The (110) surface of AlAuTa2 (P4mm, #99) (4.0 Å film) was studied in r2SCAN, where its surface energy equals 1.97 J/m².

Within HSE06, the (110) surface of ZrPbO3 (P21/c, #14) (8.7 Å film) is found to have a mean distance to the nearest neighbour of 2.075 Å, a distance between the film's outermost nuclei of 8.024 Å and a shortest distance between two atoms of 1.907 Å.